Simulation summary

ωB97M-V//r2SCAN+rVV10 predicts that the reaction N-H* + HfCl4 → N-HfCl3* + HCl at a full inhibitor layer of HCOOH (bound by HCOOH + NH2* → CHO2* + NH3; 4.3 per nm²), less one molecule per cell, on amorphous Si3N4 with 4.3 NH2 and 4.3 NH per nm² (1.16 nm² cell) (remark: not checked against measurements; its edge-sharing tetrahedra may be unusually reactive; one patch of a glass that a learned potential made; the slab has a lower form) has a transition-state energy referenced to the reactants at infinite separation of -0.05 eV, a barrier height measured from the adsorbed state of 1.62 eV, a transition-state energy difference between the inhibited and uninhibited surfaces (inhibited − uninhibited, each at its best site) of 1.28 eV, a reaction energy before product desorption, relative to the separated reactants of -0.33 eV and a ΔE, separated reactants → separated products of 0.14 eV. LAK on r2SCAN geometries predicts that an In atom (neighbours O at 2.10, 2.13, 2.17, 2.20 and 2.22 Å; nearest metal Zn at 2.99 Å; 2.16 Å from the defect) at an O vacancy holding one H (charge 0; as H on metal; the missing O was bonded to 1 In and 3 Zn; nearest metals Zn at 1.9 Å, Zn at 2.0 Å, In at 2.2 Å, Zn at 2.2 Å and Zn at 3.1 Å) in amorphous In-Ga-Zn-O (In:Ga:Zn = 5:1:6) (remark: a learned potential made the glass; it may ionize in a larger cell; this form is never the stable one in HSE06) has an integrated s spin density within the atom's PAW sphere of 0.004 electrons, a p-projected spin density integrated over the atomic PAW sphere of 0.002 electrons and a d-projected spin population within the atomic PAW sphere of 0.002 electrons.